r²SCAN gives monoclinic Mg3PtY in P2_1/m a zz component of the Y electric-field-gradient tensor in its principal axis system of 6.91 ×10²¹ V/m² and an EFG asymmetry parameter η at the Y site of 0.30.

r²SCAN predicts that PbO2 in Pnma has a zz component of the Pb electric-field-gradient tensor in its principal axis system of 4.52 ×10²¹ V/m² and an EFG asymmetry parameter η at the Pb site of 0.78.

r²SCAN predicts that trigonal AcCuHSb in P3m1 has a zz component of the Ac electric-field-gradient tensor in its principal axis system of 9.24 ×10²¹ V/m², an EFG asymmetry parameter η at the Ac site of 0.00, a zz component of the Cu electric-field-gradient tensor in its principal axis system of -1.95 ×10²¹ V/m², an EFG asymmetry parameter η at the Cu site of 0.00, a magnitude of the Cu quadrupole coupling constant of 10.4 MHz and a highest zero-field quadrupole resonance frequency of the Cu nuclei of 5.20 MHz.

r²SCAN+U predicts that trigonal Cr2Ga4O9 in P-3c1 has a zz component of the Cr electric-field-gradient tensor in its principal axis system of 0.36 ×10²¹ V/m², an EFG asymmetry parameter η at the Cr site of 0.02, a magnitude of the Cr quadrupole coupling constant of 1.30 MHz and a highest zero-field quadrupole resonance frequency of the Cr nuclei of 0.650 MHz.

r²SCAN gives orthorhombic Co2H6HfZr in Amm2 a zz component of the Hf electric-field-gradient tensor in its principal axis system of -7.12 ×10²¹ V/m², an EFG asymmetry parameter η at the Hf site of 0.72, a magnitude of the Hf quadrupole coupling constant of 580 MHz, a highest zero-field quadrupole resonance frequency of the Hf nuclei of 117 MHz, a zz component of the Zr electric-field-gradient tensor in its principal axis system of -3.67 ×10²¹ V/m² and an EFG asymmetry parameter η at the Zr site of 0.44.

r²SCAN gives tetragonal AgBiCr2O8 in I-4 a zz component of the Ag electric-field-gradient tensor in its principal axis system of -1.44 ×10²¹ V/m², an EFG asymmetry parameter η at the Ag site of 0.00, a zz component of the Bi electric-field-gradient tensor in its principal axis system of 0.05 ×10²¹ V/m², an EFG asymmetry parameter η at the Bi site of 0.00, a magnitude of the Bi quadrupole coupling constant of 0.506 MHz and a highest zero-field quadrupole resonance frequency of the Bi nuclei of 0.084 MHz.

r²SCAN+rVV10 predicts that tetragonal Ca5FSb3 in I4/mcm has a zz component of the F electric-field-gradient tensor in its principal axis system of 0.39 ×10²¹ V/m² and an EFG asymmetry parameter η at the F site of 0.00.

r²SCAN predicts that orthorhombic Ga2GeNa2S6 in Fdd2 has a zz component of the Na electric-field-gradient tensor in its principal axis system of 1.01 ×10²¹ V/m², an EFG asymmetry parameter η at the Na site of 0.73, a magnitude of the Na quadrupole coupling constant of 2.55 MHz, a highest zero-field quadrupole resonance frequency of the Na nuclei of 1.38 MHz, a zz component of the Ga electric-field-gradient tensor in its principal axis system of -3.40 ×10²¹ V/m² and an EFG asymmetry parameter η at the Ga site of 0.66.

r²SCAN gives monoclinic O3RbReS in P2_1/c a zz component of the Rb electric-field-gradient tensor in its principal axis system of -3.00 ×10²¹ V/m², an EFG asymmetry parameter η at the Rb site of 0.70, a magnitude of the Rb quadrupole coupling constant of 9.69 MHz, a highest zero-field quadrupole resonance frequency of the Rb nuclei of 5.22 MHz, a zz component of the Re electric-field-gradient tensor in its principal axis system of -2.49 ×10²¹ V/m² and an EFG asymmetry parameter η at the Re site of 0.90.

r²SCAN gives orthorhombic AgAlLa in Imm2 a zz component of the Ag electric-field-gradient tensor in its principal axis system of 15.6 ×10²¹ V/m², an EFG asymmetry parameter η at the Ag site of 0.15, a zz component of the Al electric-field-gradient tensor in its principal axis system of 0.72 ×10²¹ V/m², an EFG asymmetry parameter η at the Al site of 0.54, a magnitude of the Al quadrupole coupling constant of 2.57 MHz and a highest zero-field quadrupole resonance frequency of the Al nuclei of 0.733 MHz.

r²SCAN gives Ba2CrTaS6 in R-3m a zz component of the Cr electric-field-gradient tensor in its principal axis system of -0.54 ×10²¹ V/m², an EFG asymmetry parameter η at the Cr site of 0.16, a magnitude of the Cr quadrupole coupling constant of 1.96 MHz and a highest zero-field quadrupole resonance frequency of the Cr nuclei of 0.985 MHz.

r²SCAN gives monoclinic LaO2SeY in P2_1/m a zz component of the Se electric-field-gradient tensor in its principal axis system of 3.99 ×10²¹ V/m² and an EFG asymmetry parameter η at the Se site of 0.86.

r²SCAN predicts that Ca2Mg15In2 in R-3m has a zz component of the Ca electric-field-gradient tensor in its principal axis system of 0.61 ×10²¹ V/m², an EFG asymmetry parameter η at the Ca site of 0.00, a magnitude of the Ca quadrupole coupling constant of 0.602 MHz, a highest zero-field quadrupole resonance frequency of the Ca nuclei of 0.129 MHz, a zz component of the In electric-field-gradient tensor in its principal axis system of -1.75 ×10²¹ V/m² and an EFG asymmetry parameter η at the In site of 0.00.

r²SCAN predicts that Rb3Ac(AsO4)2 in P-3m1 has a zz component of the Ac electric-field-gradient tensor in its principal axis system of -1.09 ×10²¹ V/m², an EFG asymmetry parameter η at the Ac site of 0.00, a zz component of the As electric-field-gradient tensor in its principal axis system of -7.82 ×10²¹ V/m², an EFG asymmetry parameter η at the As site of 0.00, a magnitude of the As quadrupole coupling constant of 58.8 MHz and a highest zero-field quadrupole resonance frequency of the As nuclei of 29.4 MHz.

r²SCAN gives cubic PdSeSn in P2_13 a zz component of the Sn electric-field-gradient tensor in its principal axis system of 15.5 ×10²¹ V/m², an EFG asymmetry parameter η at the Sn site of 0.00, a zz component of the Se electric-field-gradient tensor in its principal axis system of -1.24 ×10²¹ V/m² and an EFG asymmetry parameter η at the Se site of 0.00.

r²SCAN gives orthorhombic Bi2PPd8 in Immm a zz component of the Bi electric-field-gradient tensor in its principal axis system of -25.0 ×10²¹ V/m², an EFG asymmetry parameter η at the Bi site of 0.59, a magnitude of the Bi quadrupole coupling constant of 255 MHz, a highest zero-field quadrupole resonance frequency of the Bi nuclei of 41.2 MHz, a zz component of the P electric-field-gradient tensor in its principal axis system of 5.84 ×10²¹ V/m² and an EFG asymmetry parameter η at the P site of 0.26.

r²SCAN predicts that orthorhombic Cu3NbS2Te2 in Cmm2 has a zz component of the Nb electric-field-gradient tensor in its principal axis system of 2.11 ×10²¹ V/m², an EFG asymmetry parameter η at the Nb site of 0.35, a magnitude of the Nb quadrupole coupling constant of 16.3 MHz, a highest zero-field quadrupole resonance frequency of the Nb nuclei of 2.69 MHz, a zz component of the Te electric-field-gradient tensor in its principal axis system of -8.58 ×10²¹ V/m² and an EFG asymmetry parameter η at the Te site of 0.31.

r²SCAN gives monoclinic Au5Li6Zn in C2/m a zz component of the Zn electric-field-gradient tensor in its principal axis system of 3.23 ×10²¹ V/m², an EFG asymmetry parameter η at the Zn site of 0.25, a magnitude of the Zn quadrupole coupling constant of 9.51 MHz and a highest zero-field quadrupole resonance frequency of the Zn nuclei of 2.82 MHz.

r²SCAN predicts that monoclinic Cu2Hf4In5 in P2/m has a zz component of the Cu electric-field-gradient tensor in its principal axis system of 3.20 ×10²¹ V/m², an EFG asymmetry parameter η at the Cu site of 0.55, a magnitude of the Cu quadrupole coupling constant of 17.0 MHz and a highest zero-field quadrupole resonance frequency of the Cu nuclei of 8.93 MHz.

r²SCAN+rVV10 predicts that orthorhombic Cd2HgSeTe2 in Cmc2_1 has a zz component of the Cd electric-field-gradient tensor in its principal axis system of -2.09 ×10²¹ V/m², an EFG asymmetry parameter η at the Cd site of 0.03, a zz component of the Te electric-field-gradient tensor in its principal axis system of 8.82 ×10²¹ V/m², an EFG asymmetry parameter η at the Te site of 0.05, a zz component of the Se electric-field-gradient tensor in its principal axis system of 6.53 ×10²¹ V/m² and an EFG asymmetry parameter η at the Se site of 0.49.

r²SCAN gives rhombohedral AgBiSe2 in R-3m a zz component of the Ag electric-field-gradient tensor in its principal axis system of 0.74 ×10²¹ V/m², an EFG asymmetry parameter η at the Ag site of 0.00, a zz component of the Bi electric-field-gradient tensor in its principal axis system of 0.97 ×10²¹ V/m², an EFG asymmetry parameter η at the Bi site of 0.00, a magnitude of the Bi quadrupole coupling constant of 9.86 MHz and a highest zero-field quadrupole resonance frequency of the Bi nuclei of 1.64 MHz.

r²SCAN+rVV10 predicts that monoclinic RaRbS4V in P2_1/m has a zz component of the Rb electric-field-gradient tensor in its principal axis system of -1.64 ×10²¹ V/m², an EFG asymmetry parameter η at the Rb site of 0.22, a magnitude of the Rb quadrupole coupling constant of 5.28 MHz, a highest zero-field quadrupole resonance frequency of the Rb nuclei of 2.66 MHz, a zz component of the Ra electric-field-gradient tensor in its principal axis system of -13.9 ×10²¹ V/m² and an EFG asymmetry parameter η at the Ra site of 0.77.

r²SCAN+rVV10 predicts that Tl2MgHgCl6 in P21/c has a zz component of the Tl electric-field-gradient tensor in its principal axis system of 4.05 ×10²¹ V/m², an EFG asymmetry parameter η at the Tl site of 0.74, a zz component of the Mg electric-field-gradient tensor in its principal axis system of 0.196 ×10²¹ V/m², an EFG asymmetry parameter η at the Mg site of 0.52, a magnitude of the Mg quadrupole coupling constant of 0.941 MHz and a highest zero-field quadrupole resonance frequency of the Mg nuclei of 0.270 MHz.

r²SCAN gives TiCo3Zn2 in Cmmm a zz component of the Ti electric-field-gradient tensor in its principal axis system of -0.71 ×10²¹ V/m², an EFG asymmetry parameter η at the Ti site of 0.48, a magnitude of the Ti quadrupole coupling constant of 4.26 MHz and a highest zero-field quadrupole resonance frequency of the Ti nuclei of 0.891 MHz.

r²SCAN gives tetragonal Fe5TiV4 in P4/mmm a zz component of the Ti electric-field-gradient tensor in its principal axis system of -0.14 ×10²¹ V/m², an EFG asymmetry parameter η at the Ti site of 0.00, a magnitude of the Ti quadrupole coupling constant of 0.806 MHz and a highest zero-field quadrupole resonance frequency of the Ti nuclei of 0.173 MHz.

r²SCAN+rVV10 predicts that monoclinic Au2F11HMg in P2_1/c has a zz component of the Mg electric-field-gradient tensor in its principal axis system of -0.34 ×10²¹ V/m², an EFG asymmetry parameter η at the Mg site of 0.30, a magnitude of the Mg quadrupole coupling constant of 1.62 MHz, a highest zero-field quadrupole resonance frequency of the Mg nuclei of 0.476 MHz, a zz component of the H electric-field-gradient tensor in its principal axis system of 2.54 ×10²¹ V/m² and an EFG asymmetry parameter η at the H site of 0.02.

r²SCAN predicts that Y5CuGa4 in P4/mmm has a zz component of the Cu electric-field-gradient tensor in its principal axis system of 0.27 ×10²¹ V/m², an EFG asymmetry parameter η at the Cu site of 0.00, a magnitude of the Cu quadrupole coupling constant of 1.42 MHz and a highest zero-field quadrupole resonance frequency of the Cu nuclei of 0.710 MHz.

r²SCAN gives tetragonal Al2CoMn in I4/mmm a zz component of the Mn electric-field-gradient tensor in its principal axis system of 3.10 ×10²¹ V/m², an EFG asymmetry parameter η at the Mn site of 0.00, a magnitude of the Mn quadrupole coupling constant of 24.7 MHz, a highest zero-field quadrupole resonance frequency of the Mn nuclei of 7.42 MHz, a zz component of the Co electric-field-gradient tensor in its principal axis system of 7.00 ×10²¹ V/m² and an EFG asymmetry parameter η at the Co site of 0.00.

r²SCAN predicts that rhombohedral Ho6O12W in R-3 has a zz component of the W electric-field-gradient tensor in its principal axis system of 16.3 ×10²¹ V/m² and an EFG asymmetry parameter η at the W site of 0.00.

r²SCAN predicts that tetragonal Hf2Pt3Zn in P4mm has a zz component of the Zn electric-field-gradient tensor in its principal axis system of -2.35 ×10²¹ V/m², an EFG asymmetry parameter η at the Zn site of 0.00, a magnitude of the Zn quadrupole coupling constant of 6.92 MHz and a highest zero-field quadrupole resonance frequency of the Zn nuclei of 2.08 MHz.

r²SCAN gives tetragonal IrRuZn in I4mm a zz component of the Ru electric-field-gradient tensor in its principal axis system of -2.22 ×10²¹ V/m², an EFG asymmetry parameter η at the Ru site of 0.00, a magnitude of the Ru quadrupole coupling constant of 24.7 MHz, a highest zero-field quadrupole resonance frequency of the Ru nuclei of 7.41 MHz, a zz component of the Zn electric-field-gradient tensor in its principal axis system of -4.05 ×10²¹ V/m² and an EFG asymmetry parameter η at the Zn site of 0.00.

r²SCAN+rVV10 gives orthorhombic AuCeFrTe3 in Cmcm a zz component of the Fr electric-field-gradient tensor in its principal axis system of 11.2 ×10²¹ V/m² and an EFG asymmetry parameter η at the Fr site of 0.44.